Computed values

crystal & symmetry & functional & result \\
\hline
CaGe$_3$Sr$_4$ & I4/mcm, tetragonal & DFT-r2SCAN & plasma frequency 0.46 eV; √⟨v_F²⟩ 2.04 ×10⁵ m/s; electrical resistivity times electron MFP 703 ×10⁻¹⁶ Ω m² \\
Ca2In3Sn3 & Pmmm & DFT-r2SCAN & plasma frequency 6.92 eV; √⟨v_F²⟩ 10.1 ×10⁵ m/s; electrical resistivity times electron MFP 11.1 ×10⁻¹⁶ Ω m²; minimum plasma energy ħω_p 6.51 eV; maximum plasma frequency 7.23 eV; electrical resistivity times electron mean free path (ρ·λ) for transport along the best axis 10.1 ×10⁻¹⁶ Ω m² \\
GdRh$_2$Si$_2$ & I4/mmm, tetragonal & DFT-r2SCAN & plasma frequency 3.15 eV; √⟨v_F²⟩ 5.02 ×10⁵ m/s; electrical resistivity times electron MFP 27.1 ×10⁻¹⁶ Ω m²; minimum plasma energy ħω_p 2.98 eV; maximum plasma frequency 3.24 eV; electrical resistivity times electron mean free path (ρ·λ) for transport along the best axis 25.1 ×10⁻¹⁶ Ω m² \\
La3Mg2Pd3In & Amm2 & DFT-r2SCAN & plasma frequency 3.11 eV; √⟨v_F²⟩ 3.70 ×10⁵ m/s; electrical resistivity times electron MFP 20.0 ×10⁻¹⁶ Ω m²; minimum plasma energy ħω_p 2.29 eV; maximum plasma frequency 4.06 eV; electrical resistivity times electron mean free path (ρ·λ) for transport along the best axis 12.2 ×10⁻¹⁶ Ω m² \\